Simulation summary

compound	symmetry	case	theory	result	measured
Li3Co2ZnO6	C2/m	-	DFT-PBEsol	ρ_calc 4.997 g/cm³; mean nearest-neighbour distance 1.928 Å; a 12.51 Å; lattice constant b 2.845 Å; cell parameter along the c axis 5.746 Å; interaxial angle β in the conventional cell 102.8 degrees	-
AgInTe2	I-42d	-	DFT (r2SCAN)	ρ_calc 5.825 g/cm³; mean nearest-neighbour distance 2.801 Å; a 6.515 Å; cell parameter along the c axis 12.84 Å; average In-site bond length (4 nearest neighbors) 2.821 Å	density = 6.12 g/cm³ (chalcopyrite, X-ray), a = 6.406 Å (chalcopyrite)
Mn3GaN	Pm-3m	-	DFT-PBEsol	ρ_calc 8.003 g/cm³; mean nearest-neighbour distance 2.015 Å; a 3.722 Å; average Mn-site bond length (2 nearest neighbors) 1.861 Å	a = 3.885 Å (cubic, 298 K)
MnWO4	P2/c	alternating spin-up and spin-down (100) planes	DFT-PBEsol	ρ_calc 7.536 g/cm³; mean nearest-neighbour distance 1.897 Å	MnWO4 (P2/c): density = 7.2 g/cm³
CSi11	C2	-	DFT (r2SCAN)	ρ_calc 2.455 g/cm³; mean nearest-neighbour distance 2.168 Å; a 11.71 Å; lattice constant b 5.251 Å; cell parameter along the c axis 7.437 Å; interaxial angle β in the conventional cell 108.3 degrees	-
Fe9Ga2Ge	I4/mmm	-	DFT-PBE	ρ_calc 8.238 g/cm³; mean nearest-neighbour distance 2.494 Å; a 4.121 Å; cell parameter along the c axis 16.97 Å; average Ge-site bond length (8 nearest neighbors) 2.486 Å	-
Th2FeN3	Immm	-	DFT (r2SCAN)	ρ_calc 11.06 g/cm³; mean nearest-neighbour distance 2.136 Å; a 3.581 Å; lattice constant b 3.692 Å; cell parameter along the c axis 12.76 Å; average Fe-site bond length (4 nearest neighbors) 1.984 Å	-
TiVO4	Cmmm	-	DFT-PBEsol	ρ_calc 4.500 g/cm³; mean nearest-neighbour distance 1.918 Å; a 6.436 Å; lattice constant b 6.498 Å; cell parameter along the c axis 2.873 Å; average V-site bond length (6 nearest neighbors) 1.917 Å	-
HScO2	Pa-3	-	DFT-PBEsol	ρ_calc 3.706 g/cm³; mean nearest-neighbour distance 1.444 Å; a 5.189 Å; average Sc-site bond length (6 nearest neighbors) 2.138 Å	HScO2 (orthorhombic, Cmcm): density = 3.02 g/cm³
Cd2PCl	P3m1	-	DFT (r2SCAN)	ρ_calc 4.315 g/cm³; mean nearest-neighbour distance 2.542 Å; a 4.326 Å; cell parameter along the c axis 6.915 Å; average first-shell bond length around the Cd site 2.493 Å	-
NaCl-type TlI	-	+1% (001) biaxial strain	DFT-PBE	ρ_calc 5.978 g/cm³; mean nearest-neighbour distance 3.553 Å; shortest Tl–neighbor distance in the first coordination shell 3.553 Å; largest Tl–ligand distance in the first coordination shell 3.599 Å; ε_zz (z normal to the (001) plane) -0.269 %	unstrained TlI (yellow, Cmcm): density = 7.09 g/cm³
Zn2PBr	P3m1	-	PBE+D3(BJ)	ρ_calc 4.283 g/cm³; mean nearest-neighbour distance 2.365 Å; a 3.983 Å; cell parameter along the c axis 6.820 Å; average P-site bond length (4 nearest neighbors) 2.292 Å	-
La2ScAlO6	P4/mmm	-	DFT-PBE	ρ_calc 6.004 g/cm³; mean nearest-neighbour distance 2.089 Å; a 3.974 Å; cell parameter along the c axis 7.807 Å; average La-site bond length (12 nearest neighbors) 2.794 Å	-
RuRhGa2	P4/mmm	-	DFT-PBEsol	ρ_calc 10.70 g/cm³; mean nearest-neighbour distance 2.587 Å; a 4.213 Å; cell parameter along the c axis 3.004 Å; average Ga-site bond length (8 nearest neighbors) 2.587 Å	-
CsRbCa2I6	P4/mmm	-	DFT-PBEsol	ρ_calc 3.915 g/cm³; mean nearest-neighbour distance 3.290 Å; a 6.080 Å; cell parameter along the c axis 12.16 Å; average Ca-site bond length (6 nearest neighbors) 3.040 Å	-
Ga3AlAsP2Sb	Aem2	-	DFT-PBEsol	ρ_calc 4.524 g/cm³; mean nearest-neighbour distance 2.406 Å; a 8.028 Å; lattice constant b 8.012 Å; cell parameter along the c axis 11.29 Å	-